Q: What does r2SCAN+rVV10 give for USe2Cl2 (C2/m)?
A: The crystal density is 5.54 g/cm^3, the E_hull (compound itself excluded from the hull) is -12 meV atom⁻¹ and the atomisation energy per atom is 4.41 eV/atom.

Task: estimate the r2SCANh result for ScAsTe (P4/nmm).
Answer: crystal density 6.17 g/cm^3 and E_hull (compound itself excluded from the hull) 96 meV atom⁻¹

Task: estimate the r2SCAN+rVV10 result for Nb₂PdTe₆ (P3̄1m).
Answer: crystal density 7.03 g/cm^3, E_hull (compound itself excluded from the hull) 138 meV atom⁻¹, atomisation energy per atom 4.01 eV/atom and density of states at the Fermi level 0.66 per eV per atom

Q: What does DFT (r2SCAN) give for Au₂Be (I4/mmm)?
A: The crystal density is 15.55 g/cm^3, the E_hull (compound itself excluded from the hull) is -5 meV atom⁻¹, the atomisation energy per atom is 3.67 eV/atom and the density of states at the Fermi level is 0.23 per eV per atom.

Q: What does r2SCAN+rVV10 give for NbS5 (Cmcm)?
A: The crystal density is 3.32 g/cm^3, the E_hull (compound itself excluded from the hull) is 137 meV atom⁻¹, the atomisation energy per atom is 4.20 eV/atom and the density of states at the Fermi level is 0.22 per eV per atom.

Task: estimate the HSEsol result for Zn₁₆Si₁₆Sb₃₁N (C2).
Answer: crystal density 5.26 g/cm^3 and E_hull (compound itself excluded from the hull) 87 meV atom⁻¹

Q: What does DFT (r2SCAN) give for CdSc₂S₄ thiospinel?
A: The crystal density is 3.52 g/cm^3, the E_hull (compound itself excluded from the hull) is -22 meV atom⁻¹ and the atomisation energy per atom is 4.80 eV/atom.

Task: estimate the r2SCAN+rVV10 result for alpha'-Sr2SiO4 (Pnma).
Answer: crystal density 4.63 g/cm^3, E_hull (compound itself excluded from the hull) 5 meV atom⁻¹ and atomisation energy per atom 6.22 eV/atom
When it is measured, the density is 4.5 g/cm³ (orthorhombic, 298 K).

Task: estimate the DFT (r2SCAN) result for K₃AlTe₃ (P2₁/c).
Answer: crystal density 3.26 g/cm^3, E_hull (compound itself excluded from the hull) -53 meV atom⁻¹ and atomisation energy per atom 2.98 eV/atom

Task: estimate the r2SCAN+rVV10 result for AgIn₄AlSe₈ (P4̄2m).
Answer: crystal density 5.25 g/cm^3, E_hull (compound itself excluded from the hull) 10 meV atom⁻¹ and atomisation energy per atom 3.46 eV/atom

Task: estimate the r2SCAN+rVV10 result for Co₂Ta₄Se₁₃ (C2/m).
Answer: crystal density 7.46 g/cm^3, E_hull (compound itself excluded from the hull) 50 meV atom⁻¹, atomisation energy per atom 4.81 eV/atom and density of states at the Fermi level 0.08 per eV per atom

Q: What does DFT (r2SCAN) give for K₃Ta(O₂)₄ (I4̄2m)?
A: The crystal density is 3.93 g/cm^3, the E_hull (compound itself excluded from the hull) is 123 meV atom⁻¹ and the atomisation energy per atom is 4.34 eV/atom.

Q: What does r2SCAN+rVV10 give for Zr₃TiO (Pm3̄m)?
A: The crystal density is 6.30 g/cm^3, the E_hull (compound itself excluded from the hull) is 77 meV atom⁻¹, the atomisation energy per atom is 6.33 eV/atom and the density of states at the Fermi level is 0.79 per eV per atom.

Task: estimate the r2SCAN+rVV10 result for Ag₈Se (I4/mmm).
Answer: crystal density 9.97 g/cm^3, E_hull (compound itself excluded from the hull) 36 meV atom⁻¹, atomisation energy per atom 3.12 eV/atom and density of states at the Fermi level 0.22 per eV per atom

Task: estimate the DFT (r2SCAN) result for HfMoN2 (P63/mmc).
Answer: crystal density 11.61 g/cm^3, E_hull (compound itself excluded from the hull) 306 meV atom⁻¹, atomisation energy per atom 6.38 eV/atom and density of states at the Fermi level 0.27 per eV per atom

Task: estimate the r2SCAN+rVV10 result for ZrTeSe (P2₁/m).
Answer: crystal density 5.71 g/cm^3, E_hull (compound itself excluded from the hull) 9 meV atom⁻¹ and atomisation energy per atom 5.03 eV/atom